Calculated properties

Crystal & Space group & Case & Method & Remark & Result \\
\hline
Ni1 Pd1 Si2 Ti2 & P21/m & - & RPBE & doubtful: the average over energy may be far from the value at the Fermi level itself, and can even change the other way & density of states within about 0.4 eV of the Fermi level 0.533 states/eV per atom \\
S2 W1 Zr1 & Pmm2 & -1% uniaxial strain along [010] & rev-vdW-DF2 & - & volume 16.0 Å³/atom \\
Ge1 Te8 W1 & P422 & - & DFT (PBEsol) & - & density 6.875 g/cm³; mean distance to the nearest neighbour 2.837 Å; lattice constant a 6.418 Å; lattice constant c 7.489 Å; mean distance from the Ge site to its 8 nearest neighbours 3.060 Å \\
ordered Zr0.25Ti0.75O2 & P-4m2 & -3.6% biaxial strain in the (110) plane, other dimensions held & DFT (r2SCAN) & - & mean electron mass 0.65 m_e \\
ordered Cs0.5Na3.5FeO3 & C2/m & - & PBE+U & - & energy of formation -1.54 eV/atom \\
As2 Be2 Ca1 & P-3m1 & +2% uniaxial strain along [0001] & DFT (PBEsol) & - & energy relative to the unstrained cell 2.781 meV/atom; uniaxial stress, positive in tension 2.637 GPa \\
C2 V1 W1 Zr1 & R3m & - & TPSS & - & density of states within about 0.2 eV of the Fermi level 0.329 states/eV per atom \\
Ge1 S1 & - & ultrathin sheet, -3% biaxial strain in its plane & DFT (PBE) & - & mean distance to the nearest neighbour 2.431 Å; height between the outermost atoms 2.576 Å; shortest distance from Ge to its first shell of neighbours 2.431 Å; longest distance from Ge to its first shell of neighbours 2.442 Å \\
H4SnN2F2 & C2/m & +1.5% shear strain between [001] and [010] & r2SCAN+D3(BJ) & - & mean electron mass 0.41 m_e \\
BaPbSn2O6 & P4/mmm & +1.6% uniaxial strain along [110] & DFT (r2SCAN) & - & lattice constant a 4.134 Å; lattice constant c 8.181 Å; density 8.053 g/cm³; mean distance to the nearest neighbour 2.219 Å; shortest distance from O to its first shell of neighbours 2.025 Å; longest distance from O to its first shell of neighbours 2.067 Å \\
Ca1 Cd1 O2 & P4/mmm & +2.4% biaxial strain in the (001) plane & DFT (LDA) & - & volume 13.1 Å³/atom \\
Hf1 Nb3 O8 & Immm & +1.2% biaxial strain in the (010) plane & DFT (PBE) & - & volume 12.4 Å³/atom \\
ordered W0.5Mo0.5S1.5Se0.5 & - & ultrathin sheet & DFT (r2SCAN) & - & mean electron mass 0.39 m_e \\
O6 Pb2 Ru1 Sn1 & C2/m & - & DFT (r2SCAN) & - & density of states within about 0.2 eV of the Fermi level 0.332 states/eV per atom; spin polarisation near the Fermi level -99.83 %; largest spin moment on one atom 1.419 μB \\
ordered Cs0.5K0.5 & Pm-3m & -3% biaxial strain in the (001) plane & DFT (r2SCAN) & - & density of states within about 0.2 eV of the Fermi level 0.918 states/eV per atom; mean Fermi velocity 4.857 10⁵ m/s; energy relative to the unstrained cell -0.067 meV/atom; mean in-plane stress, positive in tension -0.004 GPa \\
Hf5 N6 Zr1 & P-6m2 & - & MACE-MPA-0 (machine-learned potential) & - & energy of formation -1.77 eV/atom \\